DFT results

DD-r2SCANH run on K2MgH4Cr2O10 in P-1, Ta substituting for Cr, 1 in 6 (remark: doubtful) finished: calculated largest eigenvalue gap in the neighborhood of the Fermi level = 4.824 eV
optB86b-vdW run on Cd2ZnS2Se in R3, neutral Zn vacancy (next to 4 S), 48-atom cell finished: calculated largest eigenvalue gap in the neighborhood of the Fermi level = 1.077 eV, calculated energy of the lowest unoccupied state relative to the highest occupied state = 0.000 eV
r2SCAN+rVV10 run on chalcopyrite copper aluminum disulfide, cobalt replacing aluminum, 1/8 substitution finished: calculated largest eigenvalue gap in the neighborhood of the Fermi level = 1.074 eV, calculated energy of the lowest unoccupied state relative to the highest occupied state = 0.000 eV [lab value: undoped CuAlS2 (chalcopyrite, I-42d): band gap 3.5 eV]
HSE06 run on corundum-type indium oxide in R3̄c, No. 167, tellurium replacing indium, 1/16 substitution finished: calculated largest eigenvalue gap in the neighborhood of the Fermi level = 1.628 eV, calculated energy of the lowest unoccupied state relative to the highest occupied state = 0.000 eV [lab value: undoped In2O3 (corundum (α), R-3c): optical gap 3.7 eV]
mTASK run on tetragonal hafnium oxide, cerium replacing hafnium, 1/8 substitution finished: calculated largest eigenvalue gap in the neighborhood of the Fermi level = 2.877 eV, calculated energy of the lowest unoccupied state relative to the highest occupied state = 2.877 eV [lab value: undoped HfO2 (monoclinic, P21/c): band gap 5.7 eV]
GW (G0W0 from HSE06) run on Ba3SiO5 in P-43m finished: calculated largest eigenvalue gap in the neighborhood of the Fermi level = 4.764 eV, calculated energy of the lowest unoccupied state relative to the highest occupied state = 4.764 eV
HSE06 run on Cd₃Hg₄STe₆ in Cm, No. 8 finished: calculated largest eigenvalue gap in the neighborhood of the Fermi level = 0.560 eV, calculated energy of the lowest unoccupied state relative to the highest occupied state = 0.560 eV
r2SCAN run on CaYAuSeTe₂ in Cmcm, No. 63 finished: calculated largest eigenvalue gap in the neighborhood of the Fermi level = 0.998 eV, calculated energy of the lowest unoccupied state relative to the highest occupied state = 0.998 eV